Task: estimate the r2SCAN meta-GGA result for La2SnO [Cmcm].
Answer: ρ_calc 6.18 g/cc, decomposition energy (negative if stable) 16 meV atom⁻¹, cohesive energy (E_coh) 5.56 eV atom⁻¹ and density of states at the Fermi energy 0.09 per eV per atom